| formula | symmetry | system | method | remark | ⁹¹Zr isotropic hyperfine coupling constant [MHz] |
|---|---|---|---|---|---|
| monoclinic ZrO2 | P21/c | Se on O's site, charge +3, spin 1/2, on the O site with 3 Zr at a mean 2.09 Å, about C1 symmetry, nucleus: Zr with 7 O at 2.03 to 2.30 Å and 1 Se at 3.54 Å, 3.54 Å from the atom with the most spin | PBEsol on HSE06 geometries | this charge is never the stable one; the isotropic part is numerically unsure by about 3 MHz; the isotropic part lacks core polarization | -5.00 |